Calculated properties

rhombohedral Ga3PO7(11-20)/α-CaF2(111) heterojunction / r2SCAN+rVV10 with HSE06 band edges / valence band step from CaF2 to Ga3PO7 1.82 eV / conduction band step from CaF2 to Ga3PO7 -2.21 eV
tetragonal TiAl(001)/zircon-type HfSiO4(100) / r2SCAN+rVV10 / d_min (film–substrate) 1.93 Å / interface dipole barrier 0.506 eV
MgSe/ZnS0.375Te0.625 heterojunction on InP(001) / HSE06 + SOC / conduction band step from MgSe to ZnS0.375Te0.625 -0.180 eV / valence band step from ZnS0.375Te0.625 to MgSe -1.49 eV / calculated energy gap of MgSe 3.52 eV / calculated energy gap of ZnS0.375Te0.625 1.85 eV
GaAs/GaAs0.6875P0.3125 heterojunction on GaAs(110) / HSE06 + SOC / conduction band step from GaAs to GaAs0.6875P0.3125 0.0989 eV / valence band step from GaAs0.6875P0.3125 to GaAs 0.101 eV / calculated energy gap of GaAs 1.30 eV / calculated energy gap of GaAs0.6875P0.3125 1.50 eV
Fm-3m MgS(100) on R-3m RbLuS2(10-14) / r2SCAN+rVV10 / ideal work of separation 0.475 J/m2 / d_min (film–substrate) 2.52 Å / interface dipole barrier 0.551 eV
L-Mg2NF(001)/cubic InAs(110) / r2SCAN+rVV10 / ideal work of separation 0.520 J/m2 / d_min (film–substrate) 2.35 Å / interface dipole barrier -0.943 eV
cubic InAs(110)/tetragonal CuAlS2(110) heterojunction / r2SCAN+rVV10 with HSE06 band edges / valence band step from CuAlS2 to InAs 0.599 eV / conduction band step from CuAlS2 to InAs -2.25 eV
hexagonal C(0001)/cubic antiperovskite Na3OCl(100) / r2SCAN+rVV10 / d_min (film–substrate) 3.17 Å / interface dipole barrier 0.172 eV
PtTeS/Mo0.75W0.25S2 vdW heterojunction / r2SCAN+rVV10 with HSE06 band edges / conduction band step from Mo0.75W0.25S2 to PtTeS -1.12 eV
P63/mmc WSe2(0001) on I4/m CsAgO(101) / r2SCAN+rVV10 with HSE06 band edges / valence band step from CsAgO to WSe2 -0.478 eV / conduction band step from CsAgO to WSe2 -1.80 eV
TaSi2 deposited on In2AsP(001) / r2SCAN with HSE06 band edges (remark: this method failed a lab check: a barrier's change between two contacts on one III–V crystal; this method failed a lab check: a barrier's change between two nitrides or other such compounds on Si or Ge) / Schottky barrier Φn -0.116 eV / Schottky barrier Φp 0.867 eV
Cu3GeTe4 (No. 121) / r2SCAN+rVV10 / density ρ 6.23 g/cc / decomposition energy (negative if stable) -9 meV/atom / E_coh per atom 3.43 eV per atom / DOS(EF) 0.41 per eV per atom
amorphous Al0.5Sc0.5O1.29N0.14 on 4H-SiC / dielectric-dependent PBE0 (remark: a learned potential made the glass) / calculated dielectric film band gap (Eg) 5.75 eV
Fd-3m ZnAl2O4(100) on F-43m InP(100), fit 2 / r2SCAN+rVV10 / d_min (film–substrate) 2.15 Å
P-3m1 CaMg2Bi2(0001) on P4mm BaTiO3(110), fit 3 / r2SCAN+rVV10 / ideal work of separation 1.10 J/m2 / d_min (film–substrate) 1.92 Å / interface dipole barrier -0.128 eV
trigonal BaMg2P2(0001)/monoclinic CaGa4O7(20-1) / r2SCAN+rVV10 / ideal work of separation 1.85 J/m2 / d_min (film–substrate) 1.96 Å / interface dipole barrier -0.0513 eV
Fm-3m CoSi2(110) on Pm-3m MgAg(110), fit 3 / r2SCAN+rVV10 / ideal work of separation 2.39 J/m2 / d_min (film–substrate) 2.58 Å / ΔΦ (CoSi2 relative to MgAg) 0.824 eV
P-3m1 Ti2O(0001) on P-3m1 SrMg2As2(0001) / r2SCAN+rVV10 (remark: this method failed a lab check: work of separation) / ideal work of separation 1.68 J/m2
Zn2GeS4 (No. 121) / r2SCAN meta-GGA / formation enthalpy -0.73 eV per atom
3C-Ag(111)/rhombohedral RbHoSe2(10-14) / r2SCAN+rVV10 (remark: this method failed a lab check: work of separation) / ideal work of separation 0.713 J/m2
I-42d ZnSnP2(110) on Cmcm InBr(110) / r2SCAN+rVV10 with HSE06 band edges / valence band step from InBr to ZnSnP2 0.167 eV / conduction band step from InBr to ZnSnP2 0.578 eV
Sr-terminated orthorhombic perovskite-type SrHfO3(101) covered by CuZn(110) / r2SCAN+rVV10 with HSE06 band edges / Schottky barrier Φn 2.48 eV
cubic BaSnO3(100)/rhombohedral NaYS2(0001), fit 3 / r2SCAN+rVV10 / ideal work of separation 1.04 J/m2 / d_min (film–substrate) 2.31 Å / interface dipole barrier 1.80 eV
Zn(0001) on KBr(110) (rock salt structure) / r2SCAN+rVV10 with HSE06 band edges / Schottky barrier Φn 2.43 eV
Pnma TiSi(001) on Pnma SnSe(100) / r2SCAN+rVV10 with HSE06 band edges (remark: this method failed a lab check: a barrier's change between two metals on one substrate) / Schottky barrier Φn -0.152 eV / Schottky barrier Φp 1.13 eV
face-centered cubic Au(100)/zircon-type HfSiO4(110) / r2SCAN+rVV10 (remark: this method failed a lab check: work of separation) / ideal work of separation 0.486 J/m2
Pb deposited on SiGe(100) / r2SCAN meta-GGA / interfacial energy per unit area (γ_int) 0.687 J/m2
hexagonal Ru(0001)/cubic GaAs(111)B / r2SCAN+rVV10 (remark: this method failed a lab check: work of separation) / ideal work of separation 3.13 J/m2
Al3Os on top of HfO2 / r2SCAN meta-GGA (remark: a learned potential made the glass; this method failed a lab check: effective work function on HfO₂) / effective work function 3.54 eV
Fm-3m Pt(110) on P21/m Bi2In4S9(001) / r2SCAN+rVV10 (remark: this method failed a lab check: work of separation) / ideal work of separation 2.09 J/m2
tetragonal Sn(100)/MAX-phase Ti2GaN(10-10), fit 2 / r2SCAN+rVV10 / ideal work of separation 1.43 J/m2 / d_min (film–substrate) 2.60 Å / ΔΦ (Sn relative to Ti2GaN) 0.138 eV
β-YF3-type YF3(010) covered by Bi(0001) / r2SCAN+rVV10 with HSE06 band edges / Schottky barrier Φn 3.58 eV